{"formula": "HgAu2S2", "sg": "C2/m, #12", "xc": "r2SCAN+rVV10", "calculated volume deformation potential aV of the bandgap [eV]": 10.46, "dE_g/dP [meV per GPa]": -324.0}
{"formula": "ScAlCO", "sg": "P-3m1, #164", "xc": "r2SCAN+rVV10", "calculated volume deformation potential aV of the bandgap [eV]": 0.64, "dE_g/dP [meV per GPa]": -3.4, "calculated volume deformation potential of the minimum direct band gap [eV]": -0.73}
{"formula": "CsZnBr3", "sg": "Pm-3m, #221", "xc": "r2SCAN+rVV10", "calculated volume deformation potential aV of the bandgap [eV]": -2.36, "dE_g/dP [meV per GPa]": 65.1, "calculated volume deformation potential of the minimum direct band gap [eV]": -2.40}
{"formula": "ScAlO3", "sg": "R3c, #161", "xc": "r2SCAN meta-GGA", "calculated volume deformation potential aV of the bandgap [eV]": -1.01, "dE_g/dP [meV per GPa]": 5.4, "calculated volume deformation potential of the minimum direct band gap [eV]": -2.13}
{"formula": "SbC2F3", "sg": "Pm", "xc": "r2SCAN+rVV10", "calculated volume deformation potential aV of the bandgap [eV]": -1.11, "dE_g/dP [meV per GPa]": 41.4, "calculated volume deformation potential of the minimum direct band gap [eV]": -1.11}
{"formula": "CsLaMgTe2S", "sg": "Cmcm, #63", "xc": "r2SCAN meta-GGA", "calculated volume deformation potential aV of the bandgap [eV]": 2.83, "dE_g/dP [meV per GPa]": -158.2, "calculated volume deformation potential of the minimum direct band gap [eV]": 1.40}
{"formula": "TlLuF6", "sg": "P-6", "xc": "r2SCAN meta-GGA", "calculated volume deformation potential aV of the bandgap [eV]": -1.91, "dE_g/dP [meV per GPa]": 24.1, "calculated volume deformation potential of the minimum direct band gap [eV]": -1.69}
{"formula": "cubic perovskite CsCaBr3", "sg": "Pm-3m", "xc": "r2SCAN+rVV10", "calculated volume deformation potential aV of the bandgap [eV]": -3.08, "dE_g/dP [meV per GPa]": 126.3, "calculated volume deformation potential of the minimum direct band gap [eV]": -2.93}
{"formula": "Ir2MoO6", "sg": "P312, #149", "xc": "r2SCAN meta-GGA", "calculated volume deformation potential aV of the bandgap [eV]": 0.70, "dE_g/dP [meV per GPa]": -2.6, "calculated volume deformation potential of the minimum direct band gap [eV]": 0.70}
{"formula": "Li2ZnGeSe4", "sg": "I-4", "xc": "r2SCAN+rVV10", "calculated volume deformation potential aV of the bandgap [eV]": -0.09, "dE_g/dP [meV per GPa]": 2.2, "calculated volume deformation potential of the minimum direct band gap [eV]": -2.17}
{"formula": "NaLaO2", "sg": "I4_1/amd, #141", "xc": "r2SCAN+rVV10", "calculated volume deformation potential aV of the bandgap [eV]": -8.21, "dE_g/dP [meV per GPa]": 107.6, "calculated volume deformation potential of the minimum direct band gap [eV]": -8.21}
{"formula": "MgGeP2", "sg": "Pna2_1, #33", "xc": "r2SCAN+rVV10", "calculated volume deformation potential aV of the bandgap [eV]": -0.43, "dE_g/dP [meV per GPa]": 6.0, "calculated volume deformation potential of the minimum direct band gap [eV]": -0.83}